Calculated properties

The reaction O-H* + Hf(MeCp)2Me(OMe) → O-Hf(MeCp)2Me* + MeOH (Hf(MeCp)2Me(OMe) = methoxo(methyl)bis(methylcyclopentadienyl)hafnium) on amorphous InGaZnO4 with 6.9 OH per nm² (1.16 nm² cell, gas at 10 Pa) was studied in transition-state theory on optB88-vdW//r2SCAN+rVV10 (remark: r2SCAN+rVV10 missed its lab check on sticking probabilities; one patch of a glass that a learned potential made; the slab has a lower form; with estimated vibrations), where its log10(r_net / s⁻¹) per site at 150 °C, competing reactions neglected equals 4.1, its log10(r_net / s⁻¹) per site at 250 °C, competing reactions neglected equals 4.1, its log10(r_net / s⁻¹) per site at 350 °C, competing reactions neglected equals 4.0 and its log10(r_net / s⁻¹) per site at 450 °C, competing reactions neglected equals 3.7. Within transition-state theory on rev-vdW-DF2//r2SCAN+rVV10, the reaction Ru(EtCp)2 → Ru(EtCp)* + EtCp* (Ru(EtCp)2 = bis(ethylcyclopentadienyl)ruthenium) at a full inhibitor layer of butanoic acid (bound by nPrCOOH → C4H7O2* + ½ H2; 6.1 per nm²) on clean Cu(111) (1.48 nm² cell, gas at 10 Pa) (remark: not checked against measurements; a surface atom is drawn up, over an unknown barrier; from a constrained structure, not a true saddle; the final products' energy is unknown; the inhibitors move aside, over an unknown barrier; with estimated vibrations) is found to have a log10(r_net / s⁻¹) per site at 150 °C, competing reactions neglected of -44.4, a log10(r_net / s⁻¹) per site at 250 °C, competing reactions neglected of -36.0 and a log10(r_net / s⁻¹) per site at 350 °C, competing reactions neglected of -30.3. Within transition-state theory on rev-vdW-DF2//r2SCAN+rVV10, the reaction N-H* + HfCl4 → N-HfCl3* + HCl on aminated m-HfO2(001) with 3.8 bridging NH2/nm² and 3.8 bridging OH/nm² (1.06 nm² cell, gas at 10 Pa) (remark: this method missed its lab check on sticking probabilities; the slab has a lower form; with estimated vibrations) is found to have a log10(r_net / s⁻¹) per site at 150 °C, competing reactions neglected of -3.1, a log10(r_net / s⁻¹) per site at 250 °C, competing reactions neglected of -0.1, a log10(r_net / s⁻¹) per site at 350 °C, competing reactions neglected of 2.0 and a log10(r_net / s⁻¹) per site at 450 °C, competing reactions neglected of 2.8. Within transition-state theory on rev-vdW-DF2//r2SCAN+rVV10, the reaction [C6H5O]* + Ru(tmm)(CO)3 → [C6H5O]Ru(tmm)(CO)2* + CO (Ru(tmm)(CO)3 = tricarbonyl(trimethylenemethane)ruthenium) at a full inhibitor layer of phenol (bound by phenol + OH* → C6H5O* + H2O; 4.1 per nm²), less one molecule per cell, on a-SiO2 slab with 4.1 surface OH per nm² (1.45 nm² cell, gas at 10 Pa) (remark: not checked against measurements; from a constrained structure, not a true saddle; one patch of a glass that a learned potential made; the slab has a lower form; with estimated vibrations) is found to have a log10(r_net / s⁻¹) per site at 150 °C, competing reactions neglected of -26.4, a log10(r_net / s⁻¹) per site at 250 °C, competing reactions neglected of -21.7 and a log10(r_net / s⁻¹) per site at 350 °C, competing reactions neglected of -18.5. The reaction C12H28NSi* + H2 → SiMe2(nOct)(NMe2) + H* at a full inhibitor layer of (dimethylamino)dimethyl(octyl)silane (bound by SiMe2(nOct)(NMe2) → SiC12H28N* + ½ H2; 1.1 per nm²) on bare TiN(100) slab (1.78 nm² cell, gas at 10 Pa) was studied in transition-state theory on rev-vdW-DF2//r2SCAN+rVV10 (remark: r2SCAN+rVV10 missed its lab check on layers' densities and losses; crowded by its periodic images; the reference surface relaxed to a lower form), where its log10(r_net / s⁻¹) per site at 150 °C, competing reactions neglected equals -8.0, its log10(r_net / s⁻¹) per site at 250 °C, competing reactions neglected equals -4.8, its log10(r_net / s⁻¹) per site at 350 °C, competing reactions neglected equals -3.5 and its log10(r_net / s⁻¹) per site at 450 °C, competing reactions neglected equals -2.7. Within transition-state theory on rev-vdW-DF2//r2SCAN+rVV10, the reaction MoCl5 → MoCl4* + Cl* at a full inhibitor layer of (dimethylamino)trimethylsilane (bound by SiMe3(NMe2) → SiC4H12N* + CH3*; 1.1 per nm²) on bare WC(0001), ending in W (0.88 nm² cell, gas at 10 Pa) (remark: not checked against measurements; an upper limit; other bonds change too; with estimated vibrations) is found to have a log10(r_net / s⁻¹) per site at 250 °C, competing reactions neglected of 4.1, a log10(r_net / s⁻¹) per site at 400 °C, competing reactions neglected of 4.1 and a log10(r_net / s⁻¹) per site at 550 °C, competing reactions neglected of 4.0. Within transition-state theory on r2SCAN+rVV10, the reaction Hf(OiPr)4 → C12H27HfO4* + H* (by C-H scission; Hf(OiPr)4 = tetraisopropoxohafnium) at a full inhibitor layer of butanethiol (bound by BuSH → C4H9S* + ½ H2; 6.1 per nm²) on clean W(110) (1.48 nm² cell, gas at 10 Pa) (remark: not checked against measurements; from a constrained structure, not a true saddle; the final products' energy is unknown; the inhibitors move aside, over an unknown barrier; with estimated vibrations) is found to have a log10(r_net / s⁻¹) per site at 150 °C, competing reactions neglected of -48.9, a log10(r_net / s⁻¹) per site at 250 °C, competing reactions neglected of -40.8 and a log10(r_net / s⁻¹) per site at 350 °C, competing reactions neglected of -35.2. Within transition-state theory on optB88-vdW//r2SCAN+rVV10, the reaction C4H10O3P* + H2O → BuPO3H2 + OH* at a full inhibitor layer of butylphosphonic acid (bound by BuPO3H2 + OH* → PC4H10O3* + H2O; 1.4 per nm²) on native oxide of tungsten, modeled as amorphous WO3 with 4.1 OH per nm² (1.46 nm² cell, gas at 10 Pa) (remark: r2SCAN+rVV10 missed its lab check on layers' densities and losses; an approximate top, which may be no true saddle; an unconfirmed saddle; one patch of a glass that a learned potential made; with estimated vibrations) is found to have a log10(r_net / s⁻¹) per site at 150 °C, competing reactions neglected of -13.8, a log10(r_net / s⁻¹) per site at 250 °C, competing reactions neglected of -10.5, a log10(r_net / s⁻¹) per site at 350 °C, competing reactions neglected of -8.3 and a log10(r_net / s⁻¹) per site at 450 °C, competing reactions neglected of -6.7. The reaction MoOF3* + H2 → MoHF3(OH)* on amorphous MoO3 with 4.1 OH per nm² (a model of molybdenum's native oxide), carrying the product of O-H* + MoOF4 → O-MoOF3* + HF (1.46 nm² cell, gas at 10 Pa) was studied in transition-state theory on optB88-vdW//r2SCAN+rVV10 (remark: not checked against measurements; from a constrained structure, not a true saddle; one patch of a glass that a learned potential made; the precursor's own reaction is doubtful; the product can fall back, so it assumes a further step that takes 1 s; with estimated vibrations), where its log10(r_net / s⁻¹) per site at 150 °C, competing reactions neglected equals -23.6, its log10(r_net / s⁻¹) per site at 250 °C, competing reactions neglected equals -21.0, its log10(r_net / s⁻¹) per site at 350 °C, competing reactions neglected equals -19.3 and its log10(r_net / s⁻¹) per site at 450 °C, competing reactions neglected equals -18.0. The reaction Ru(EtCp)2 → C14H17Ru* + H* (by C-H scission, on the surface's metal atoms; Ru(EtCp)2 = bis(ethylcyclopentadienyl)ruthenium) at a full inhibitor layer of butanethiol (bound by BuSH → C4H9S* + ½ H2; 5.0 per nm²) on Mo(110), with half a layer of O in threefold hollows (2×1) (1.82 nm² cell, gas at 10 Pa) was studied in transition-state theory on rev-vdW-DF2//r2SCAN+rVV10 (remark: not checked against measurements; a structure isn't fully relaxed; from a constrained structure, not a true saddle; the final products' energy is unknown; with estimated vibrations), where its log10(r_net / s⁻¹) per site at 150 °C, competing reactions neglected equals -41.7, its log10(r_net / s⁻¹) per site at 250 °C, competing reactions neglected equals -33.9 and its log10(r_net / s⁻¹) per site at 350 °C, competing reactions neglected equals -28.6. The reaction Ru(chd)(CO)2* + H2 → RuH(CO)2(chd·H)* (and then RuC8H10O2 leaves to the gas) on β-Si3N4(0001) with 6.0 OH and 6.0 NH per nm², carrying the product of Ru(chd)(CO)3 → Ru(chd)(CO)2* + CO (1.50 nm² cell, gas at 10 Pa) was studied in transition-state theory on optB88-vdW//r2SCAN+rVV10 (remark: not checked against measurements; a higher saddle may lie on the way; a lower path may exist; an unconfirmed saddle; an upper limit; the adsorbed and transition states count from slightly different forms of the surface; the reference surface relaxed to a lower form; the saddle may be that of another motion; the slab has a lower form; with estimated vibrations), where its log10(r_net / s⁻¹) per site at 150 °C, competing reactions neglected equals -8.5, its log10(r_net / s⁻¹) per site at 250 °C, competing reactions neglected equals -6.3, its log10(r_net / s⁻¹) per site at 350 °C, competing reactions neglected equals -4.8 and its log10(r_net / s⁻¹) per site at 450 °C, competing reactions neglected equals -3.7. Within transition-state theory on r2SCAN+rVV10, the reaction Ru(tmm)(CO)3 → Ru(tmm)(CO)2* + CO* (Ru(tmm)(CO)3 = tricarbonyl(trimethylenemethane)ruthenium) at a full inhibitor layer of phenol (bound by phenol → C6H5O* + ½ H2; 2.5 per nm²), less one molecule per cell, on bare Ru(0001) (1.57 nm² cell, gas at 10 Pa) (remark: not checked against measurements; the product can fall back, so it assumes a further step that takes 1 s; with estimated vibrations) is found to have a log10(r_net / s⁻¹) per site at 150 °C, competing reactions neglected of -2.5, a log10(r_net / s⁻¹) per site at 250 °C, competing reactions neglected of -2.0 and a log10(r_net / s⁻¹) per site at 350 °C, competing reactions neglected of -1.7. The reaction O-H* + Ru(EtCp)(dmpd) → O-Ru(dmpd)* + EtCpH (Ru(EtCp)(dmpd) = (2,4-dimethylpentadienyl)(ethylcyclopentadienyl)ruthenium) on a-TiO2 slab with 4.1 surface OH per nm² (1.46 nm² cell, gas at 10 Pa) was studied in transition-state theory on rev-vdW-DF2//r2SCAN+rVV10 (remark: this method missed its lab check on sticking probabilities; one patch of a glass that a learned potential made), where its log10(r_net / s⁻¹) per site at 150 °C, competing reactions neglected equals -9.4, its log10(r_net / s⁻¹) per site at 250 °C, competing reactions neglected equals -6.8, its log10(r_net / s⁻¹) per site at 350 °C, competing reactions neglected equals -5.3 and its log10(r_net / s⁻¹) per site at 450 °C, competing reactions neglected equals -4.5. The reaction HfCl4 → HfCl3* + Cl* at a full inhibitor layer of (dimethylamino)trimethylsilane (bound by SiMe3(NMe2) → SiMe3(NMe2)*; 0.9 per nm²) on a-Al2O3 (F coverage: 7.2 nm⁻²) (1.11 nm² cell, gas at 10 Pa) was studied in transition-state theory on optB88-vdW//r2SCAN+rVV10 (remark: not checked against measurements; from a constrained structure, not a true saddle; one patch of a glass that a learned potential made; the product can fall back, so it assumes a further step that takes 1 s; the slab has a lower form; with estimated vibrations), where its log10(r_net / s⁻¹) per site at 150 °C, competing reactions neglected equals -1.5, its log10(r_net / s⁻¹) per site at 250 °C, competing reactions neglected equals -1.9 and its log10(r_net / s⁻¹) per site at 350 °C, competing reactions neglected equals -3.8. The reaction AlMe2(OiPr) → AlMe(OiPr)* + Me* (AlMe2(OiPr) = isopropoxodimethylaluminium) on amorphous-like RuO2 layer on Ru(0001) with 3.8 surface OH per nm² (modelling Ru's native oxide) (1.57 nm² cell, gas at 10 Pa) was studied in transition-state theory on rev-vdW-DF2//r2SCAN+rVV10 (remark: this method missed its lab check on sticking probabilities; a higher saddle may lie on the way; a lower, reacted state exists; a structure isn't fully relaxed; its electronic state is in doubt; one patch of a glass that a learned potential made; the adsorbed molecule has a nearly broken bond; the product can fall back, so it assumes a further step that takes 1 s; the reference surface relaxed to a lower form), where its log10(r_net / s⁻¹) per site at 150 °C, competing reactions neglected equals 4.3, its log10(r_net / s⁻¹) per site at 250 °C, competing reactions neglected equals 3.8, its log10(r_net / s⁻¹) per site at 350 °C, competing reactions neglected equals 3.3 and its log10(r_net / s⁻¹) per site at 450 °C, competing reactions neglected equals 2.9.